First-principles data

Compound, Space group, Case, Method, Calculated VBM–CBM gap [eV], expt.
KNaTl2O2, Cm, -, r2SCAN+D3(BJ)-ATM, 1.3, -
YSc2Ni3, -, "(110) film, about 9 Å thick, with Hf for the outermost Sc", HSE06, 0.0, -
Pt2Cu, P63/mmc, "(0001) surface, 19.7 Å film", SCAN+rVV10, 0.0, -
Sc4BBi2(001) surface, I4/mmm, 22.4 Å thick, HSE06, 0.0, -
LiCaGaN2(010) surface, P2_1/c, 3.4 Å thick, HSE06, 2.3, -
ScAuAg, -, "(110)-oriented film, t ≈ 7 Å, outermost Ag atoms replaced with Cd", r2SCAN, 0.0, -
Ti2RuPtBi2, I-42d, -, HSE06, 1.3, -
cobalt distannide (CoSn2), -, "(100)-oriented film, ~13 Å thick", HSE12s, 0.0, -
Mg3Zr4, -, "(101) film, about 9 Å thick ({771} on the underlying cubic axes)", HSE06, 0.0, -
NiAu, P4/nmm, -, HSE06, 0.0, -
K2Al2As2O, P-1, -, CAM-B3LYP, 5.4, -
Sc5HfZn6(010) surface, Cmmm, 20.9 Å thick, HSE06, 0.0, -
InGa3Al4SbAs7, P1, -, LDA, 0.4, -
Pd3S2(10-11) surface, R32, 13.1 Å thick, HSE06, 0.0, -
TiV5(100) surface, Cmmm, 10.8 Å thick, HSE03, 0.0, -
TiRhCu2, I4/mmm, -, rMS-RPBEl, 0.0, -
La2Pt3MnSi4, P-4m2, -, HSE06, 0.0, -
Hf4Fe(100) surface, I4/m, 3.8 Å thick, PBEsol, 0.0, -
Fe8Al2Si, C2/m, "(100) surface, 10.0 Å film", HSE06, 0.0, -
La5AgZn4(110) surface, P4/mmm, 10.5 Å thick, HSE06, 0.0, -
BaSrIn(110) surface, F-43m, 5.8 Å thick, r2SCAN, 0.0, -
RhNiCuZn(110) surface, F-43m, 8.2 Å thick, HSE06, 0.0, -
TlCdF2Br, P4mm, "sheet, 1 layer", LDA, 0.8, -
InSbO3, R-3, "ultrathin sheet, 3-layer", HSEsol, 4.2, -
FePd3, I4/mmm, -, HSE06, 0.0, "FePd3 (Pm-3m): band gap 0 eV (a metal, no gap)"
VGeSb, P4/nmm, "(100) surface, 9.0 Å film", HSE06, 0.0, -
Ga2SiTe, I-42d, -, HSEsol, 1.4, -
Ga3AlPAs3(11-20) surface, P3m1, 5.9 Å thick, HISS+SOC, 1.8, -
La3FeC3, Cmcm, -, HSE12s, 0.0, -
La2NiGa6(111) surface, Fm-3m, 20.4 Å thick, HSE06, 0.0, -
InGaS2, Cm, -, HSE06+D3, 2.5, -
BeZn2Te3, -, "(100)-oriented film, ~8 Å thick ({110} of the parent cubic lattice), outermost Te replaced by Se", HISS, 3.0, -